Simulation summary

transition-state theory on r²SCAN+rVV10 run on bare Ru(0001), reaction HfCp(OMe)3 → C8H13HfO3* + H* (by C-H scission; HfCp(OMe)3 = (cyclopentadienyl)trimethoxohafnium), 1.01 nm² cell, gas at 10 Pa (remark: this method missed its lab check on sticking probabilities; crowded by its periodic images) finished: Arrhenius E_a of the reaction from the adsorbed state at 250 °C = 0.37 eV, log10 of the prefactor of the reaction from the adsorbed state in s⁻¹ at 250 °C = 13.0, log10 of the forward rate constant from the adsorbed state (s⁻¹) at 250 °C = 9.4, log k_b (base 10, backward reaction, s⁻¹) at 250 °C = 6.8, log10 of the reactive sticking coefficient at 250 °C = 0.0